Compound & Symmetry & Case & Theory & Remark & Result \\
\hline
the reaction Si2Cl6* → SiCl2SiCl3* + Cl* on Si-terminated NiSi2(111) precovered with 5.2 CO per nm² & - & 1.15 nm² cell & harmonic transition-state theory on r²SCAN+rVV10//rev-vdW-DF2 & the same calculation in rev-vdW-DF2 missed its lab check on clean surfaces' barriers; the surface itself rearranges; may be too fast, as any rise to the separated fragments isn't counted & decadic logarithm of the forward rate coefficient in s⁻¹ at 200 °C 0.7; decadic logarithm of the forward rate coefficient in s⁻¹ at 300 °C 2.6; decadic logarithm of the forward rate coefficient in s⁻¹ at 400 °C 4.0; log₁₀ of the reaction probability per gas-surface collision at 300 °C, without blocking by the layer -9.0 \\
amorphous In-Ga-Zn oxide (In:Ga:Zn = 2:1:3) & - & In atom (bonded to 7 O; to 6 O without the defect; 3.71 Å from the defect) at an O vacancy holding one H (charge -1; as H on metal; the missing O was bonded to 1 Ga and 3 Zn; nearest metals Ga at 1.8 Å, Zn at 1.9 Å, Zn at 2.5 Å, Zn at 2.9 Å and Zn at 3.3 Å) & r2SCAN & not checked against measurements; a learned potential made the glass; it may ionize in a larger cell; metals trap two of the electrons, and in HSE06 such forms are almost never as stable as charge +1; without the cell's charged background, about 0.2 eV higher per unit of positive charge; with the core hole its sign may differ & initial-state In 1s binding energy relative to the average for indium in the defect-free film 0.09 eV; defect-induced initial-state shift in the In 1s binding energy of the same atom -0.10 eV \\
cubic Pd & Fm$\bar{3}$m & shear plane (111), shear direction [$\bar{1}$$\bar{1}$2], remaining stresses zero & r2SCAN & a lower, probably false magnetic state was set aside; past the first instability in r2SCAN & shear stress based on instantaneous area at a shear strain γ of 10.5% 3.50 GPa; shear stress based on instantaneous area at a shear strain γ of 14% 4.69 GPa; shear stress based on instantaneous area at a shear strain γ of 17.5% 5.59 GPa; shear stress based on instantaneous area at a shear strain γ of 21% 6.10 GPa; shear stress based on instantaneous area at a shear strain γ of 21.9% 6.20 GPa; shear stress based on instantaneous area at a shear strain γ of 22.8% 6.28 GPa \\
beta-Ga2O3 & C2/m & Ba on Ga's site, tetrahedral Ga site, charge -1, no free-carrier scattering, 1e20 defects/cm³, averaged over directions & PBEsol (partly with r²SCAN force constants) + T-matrix and Boltzmann transport & the same calculation in r2SCAN missed its lab check on dopants that give free carriers; the defect's scattering is probably a little low & κ$_L$ (300 K, defect IFC perturbation only) 10.7 W/(m·K) \\
β-Ga$_2$O$_3$ (space group C2/m) doped with 1.6×10²¹ cm⁻³ Se (4.17% substitution on the Ga sublattice) & - & periodically repeated neutral dopants, site with 4 O neighbors and point symmetry m, r2SCAN lattice constants of the pristine host, no SOC & TASK on r²SCAN geometries & not checked against measurements; another form is close in energy, and other methods may prefer it & Se-projected weight of the conduction-band edge 1.2 %; E$_c$(minority spin) − E$_c$(majority spin) 0.017 eV \\
gaseous PtMe3(OH) & - & name: hydroxotrimethylplatinum & binary-encounter-Bethe (BEB) theory on G0W0 levels//ωB97X-D3(BJ) & not checked against measurements & maximum total EI cross section 19.4 Å²; electron energy at the ionization cross section maximum 75 eV \\
cubic Dy$_2$O$_3$ & Ia$\bar{3}$ & Au$_{\mathrm{i}}$ defect & r²SCAN with HSE06 band edges & a lower state may be missing; the carriers may be the host's own; an unsure finite-size correction; such peaks were too low in GaN & E$_{em}$ (radiative e⁻ capture, initial charge +3) 2.94 eV \\
reaction Al(C$_2$H$_5$)$_3$* → Al(C$_2$H$_5$)$_2$* + C$_2$H$_5$* on Al/Rh-terminated RhAl(110) precovered with 9.9 F per nm² & - & slab area 1.01 × 10⁻¹⁴ cm² per cell & optB88-vdW//rev-vdW-DF2 & the same calculation in rev-vdW-DF2 missed its lab check on clean surfaces' barriers; the surface itself rearranges; the layer rearranges into a lower form than its reference; it may split as it lands; the layer has a lower arrangement that the search missed; counts from the reactant's rearranged layer; the top may be too high, as its layer is in a higher form than the reactant's; the search may have missed a lower arrangement of the layer; may include a further rebuilding of the surface & transition-state energy relative to the adsorbed reactant 0.06 eV \\
structurally amorphous Nb$_3$Al & - & quenched from the melt, no thermal motion & PBEsol + Kubo-Greenwood & the same calculation in r2SCAN missed its lab check on glasses; not fully relaxed; a learned potential made the glass & residual resistivity ρ$_0$ 122 μΩ-cm \\
CuAl2 & I4/mcm & K migration by the vacancy mechanism, on Al's site, paired with a vacancy of Al & optB86b-vdW on r²SCAN geometries & not checked against measurements; activation energies built on it missed their lab check & E$_m$ along [001] 1.88 eV; upper bound on the migration barrier for three-dimensional diffusion 1.88 eV; highest transition-state energy among the impurity hops, referenced to the ground-state impurity–vacancy complex 1.74 eV \\
F adatom on Zn(0001) & - & - & r²SCAN+rVV10 & - & nearest Zn neighbor distance in the transition-state geometry of the most favorable hop 2.08 Å; vertical distance above the clean surface's outermost atom at the saddle of the minimum-barrier hop 1.68 Å; Bader partial charge at the lowest-barrier hop's transition state -0.78 e; abs(μ$_{spin}$) on the adatom (Hirshfeld, easiest-hop saddle) 0.00 Bohr magnetons \\
hexagonal AlN & P6$_3$mc & Co_Al at an a-type edge threading dislocation, Burgers vector 1/3⟨11-20⟩, line along [0001], glide plane (1-100), core structure: 4 ring, one defect per 10.0 Å of line & dielectric-dependent r²SCAN hybrid on r²SCAN geometries & the same calculation in r2SCAN missed its lab check in Si; the clean core has a lower form, which was corrected for & binding energy to the dislocation in charge state -1 (positive = attractive) 1.33 eV \\
2 added F at a regular Ge-Ge bond near the GeO$_2$/Ge(001) interface & - & Ge side of interface 1, d = 1.1 Å & HSE06 & one site in one model & total spin magnetisation in charge state +1 1 Bohr magnetons; largest local magnetic moment by Hirshfeld analysis, on Ge, charge state +1 0.44 Bohr magnetons \\
monoclinic HfO$_2$ & P2$_1$/c & Sc$_{\mathrm{Hf}}$-Cu$_{\mathrm{i}}$ pair, charge state -1, total spin 1/2, approximate point group C1 & HSE06 & this charge is never the stable one & spin population summed over all Cu atoms 0.26 electrons; spin population summed over all Hf atoms 0.38 electrons; spin population summed over all O atoms 0.35 electrons; spin population summed over all Sc atoms 0.01 electrons \\
a-InGaO (In:Ga = 1:2) & - & In atom (bonded to 6 O at 2.06 to 2.36 Å), quenched, defect-free, sample ID 3 & r2SCAN & such values missed their lab check, which had only other elements; a learned potential made the glass & ¹¹⁵In nuclear quadrupole coupling constant (C_Q) -287 MHz; asymmetry η$_Q$ of the quadrupole coupling tensor 0.88 \\
interstitial H in amorphous InGaZnO4 & - & 168-atom sample no. 7, Fermi level at the conduction band minimum, against ½H2 & r2SCAN & a learned potential made the glass; the activation energy is too high, to judge by measurements & sum of the lowest formation energy and the long-range migration barrier, charge +1 -0.18 eV \\
O interstitial near the amorphous La$_2$O$_3$/amorphous SiO$_2$ interface & - & depth 4.8 Å in amorphous SiO$_2$ measured from interface 2, bonds to 1 O and 1 Si in the 0 charge state and to 2 Si in the -2 state & HSE06 & one site in one model; includes a wider rearrangement of the stack; the defect moves or rebonds away from this site; not converged with the cell's size; its depth differs with its charge; this method missed its lab check & effective correlation energy U for defect charge q = -1 -2.17 eV \\
amorphous oxide with a metal composition of In:Ga:Zn = 1:4:1 & - & O atom (bonded to 3 Ga and 1 Zn; to 3 Ga without the defect; 2.62 Å from the defect) at interstitial H (charge -1; as H on metal; nearest metals Ga at 1.6 Å, Zn at 2.7 Å, Ga at 3.1 Å, Ga at 3.2 Å and Zn at 3.3 Å) & HSE06 on r²SCAN geometries & such values missed their lab check; a learned potential made the glass; usually not the lowest form at this charge & ¹⁷O quadrupole coupling C_Q (eQV_zz/h) -3.32 MHz \\
hexagonal Pd$_2$Si & P$\bar{6}$2m & Re$_{\mathrm{Pd}}$ defect, most stable of the symmetry-inequivalent sites, chemical-potential limits from the pure elements or the onset of spontaneous vacancies, other compounds neglected & PBEsol on r²SCAN geometries & not checked against measurements & heat of solution of bulk rhenium at the Pd-rich limit 2.43 eV; heat of solution of bulk rhenium at the Si-rich limit 1.29 eV \\
α-cristobalite SiO2(101) with 4.9 single silanols per nm² & - & band of the O-H stretch of weakly hydrogen-bonded OH bonded to Si and Y (one mode per cell) at the reacting site after the step Y-O-H* + HfCl4 → Y-O-HfCl3* + HCl (earlier: YCp3 binds at O-H and loses Cp as CpH, then H2O replaces the grafted group's Cp with OH, releasing CpH (twice)), 1.6 nm² cell & PBEsol & not checked against measurements; another conformer than in r2SCAN+rVV10; one OH had gained or lost an atom beforehand, which the equation doesn't show; the product may have lower forms & IR intensity per cell from the dynamic dipole normal to the surface 370 km/mol \\
ClF$_3$ on Si(111) terminated by one Cl atom per surface Si atom & - & molecularly adsorbed at 0.87 per nm² & r²SCAN+rVV10 & at best metastable, as a reacted form is lower in r2SCAN+rVV10 & minimum nonbonded Cl(ads)···Cl(surf) distance 3.08 Å; maximum adsorption-induced Cl–F bond length change 0.009 Å \\
SiO$_2$/GaN(1$\bar{1}$00) interface with a nearby nitrogen vacancy & - & 1.7 Å into the GaN from interface 1, site bonded to 4 Ga & HISS & one site in one model; one charge is only metastable; the defect moves or rebonds away from this site; the same calculation in HSE06 missed its lab check & (+1/0) charge transition level above the VBM of GaN 4.52 eV \\
Σ9 (114) twin boundary in B20 CoSi & - & - & r2SCAN & - & minimum Co-Co distance 2.47 Å; minimum Co–Si separation 2.16 Å; minimum Si-Si distance 2.28 Å \\
amorphous oxide with a metal composition of In:Ga:Zn = 3:2:1 & - & O atom (bonded to 1 In and 2 Ga; to 2 In and 2 Ga without the defect; 3.05 Å from the defect) at interstitial H (charge +1; as a hydroxyl; nearest metals Ga at 2.4 Å, Zn at 2.5 Å, Ga at 2.8 Å, Zn at 2.9 Å and Ga at 3.1 Å) & HSE06 on r²SCAN geometries & such values missed their lab check; a learned potential made the glass & ¹⁷O quadrupole coupling C_Q (eQV_zz/h) 5.87 MHz \\
Ta at the Ir(111)/α-Al$_2$O$_3$(0001) coincidence interface with Al-terminated α-Al$_2$O$_3$ & - & substituting on the most compressed Ir site, one solute atom per 0.77 nm², matched at 3:1 surface cells, rotated by 30°, Al$_2$O$_3$ strained by -1.1% and -1.1% & r2SCAN & not checked against measurements; an idealized interface, with no sites tried inside the Al2O3; the cell's two interfaces act on each other across the thin layer & E$_{seg}$ vs. substitutional solute in bulk Ir (E$_{seg}$ < 0: segregation favored) -0.49 eV \\
reaction Ru(cyclo[CH2CHCHCHCHCH])* → Ru* + cyclo[CH2CHCHCHCHCH]* on Ru/Si-terminated CsCl-type RuSi(110) precovered with 14.4 Si per nm² & - & slab area 0.97 × 10⁻¹⁴ cm² per cell & harmonic transition-state theory on r²SCAN+rVV10//rev-vdW-DF2 & the same calculation in rev-vdW-DF2 missed its lab check on clean surfaces' barriers; only an estimate, as no saddle converged & decadic logarithm of the forward rate coefficient in s⁻¹ at 200 °C -11.5; decadic logarithm of the forward rate coefficient in s⁻¹ at 300 °C -7.0; decadic logarithm of the forward rate coefficient in s⁻¹ at 400 °C -3.8; log10 of the reverse rate coefficient in s⁻¹ per surface site at 300 °C, for unit coverages of the reacting species -5.6 \\
amorphous AlF$_3$ (a-AlF$_3$) & - & reaction Al(CO)2* + 3 F* → Al vacancy + AlF3(CO)2(g) at a top Al atom (originally bonded to 5 F), periodic surface cell, 1.39 nm² in area & ωB97M-V//r²SCAN+rVV10 & not checked against measurements; a state may be metastable; one site of one small amorphous model & desorption energy (E$_{des}$) of the etch product 3.11 eV \\
θ-TaN(0001), with a full layer of NH in the places of the next N & - & surface N atom (bonded to 3 Ta, and to Ta of the adsorbate; 0.1 Å above the adsorbate-free surface's top heavy atom) beside the adsorbed product of the step N-TaCl4* + H → N-TaCl3* + HCl (earlier: TaCl5 binds at N-H and loses Cl as HCl), θ = 1.12 nm⁻² & r²SCAN ΔSCF on r²SCAN+rVV10 geometries & its lab check passed, but had no case like this; an idealized termination; the program warned about the relaxation's electronic state; the slab is probably too thin, so it may be 0.4 eV off; the product may have lower forms & N 1s core-level binding energy relative to E$_F$ (calibrated against one experimental peak) 396.30 eV; binding energy offset of the nitrogen 1s photoemission peak from the substrate's own peak -1.60 eV; initial-state contribution to the N 1s core-level shift relative to the substrate peak -1.43 eV; final-state component of the N 1s CLS (referenced to the substrate line) -0.17 eV \\
reaction SiH3N(CH3)2* → SiH2N(CH3)2* + H* on Si-terminated PtSi(011) (axes b < a < c) precovered with 3.8 PF3 per nm² & - & slab area 1.58 × 10⁻¹⁴ cm² per cell & rev-vdW-DF2 & counts from the reactant's rearranged layer & r(Si···H) of the scissile bond in the transition structure 1.71 Å; rigid-slab imaginary frequency at the first-order saddle point, given as a positive number 135 1/cm; Q$_{ads}$^TS (Bader, net) 0.19 e; zero-point energy contribution to the forward activation barrier -0.05 eV \\
ZnO & - & Ag$_{\mathrm{Zn}}$-Na$_{\mathrm{Zn}}$ pair, charge 0, Cs symmetry, atom: the defect's Na, with 4 O as neighbours & RPBE at r²SCAN's lattice & - & Einstein wavenumber ν̃_E in the stiffest direction with the remaining atoms held fixed 301 1/cm \\
Si(001)-(2×1)-H surface with SB steps (rebonded) & - & reaction H* + H* → H2(g) (recombinative desorption) at the two atoms of the upper terrace's last dimer (Si-H and Ge-H), slab model with a 4.73 nm² lateral cell & rev-vdW-DF2//r²SCAN+rVV10 & not checked against measurements & E$_{rxn}$ to fully separated products 1.48 eV; E$_{rxn}$, adsorbed final state, no desorption 1.42 eV; desorption energy E$_{des}$ (gaseous product) 0.06 eV \\
LaAlO$_3$ in non-crystalline form & - & reaction Al-O + H2 → Al-H + H-O of one molecule with one Al-O bond, at a representative 1.76 Å Al–O bond, with the attacked Al coordinated by 4 O, and the leaving O by 2 Al and 1 La at 113° and 125° to that bond & transition-state theory on r²SCAN+rVV10 & not checked against measurements; a learned potential made the glass; other bonds change too; includes the molecule's move from another atom, where it may react more easily; the attacked bond doesn't fully break; no tunnelling or back reaction & log₁₀ A (pre-exponential factor A in s⁻¹, with zero-point correction, 25 °C) 14.1; log₁₀ A (pre-exponential factor A in s⁻¹, with zero-point correction, 400 °C) 13.4; log₁₀ A (pre-exponential factor A in s⁻¹, with zero-point correction, 900 °C) 13.2 \\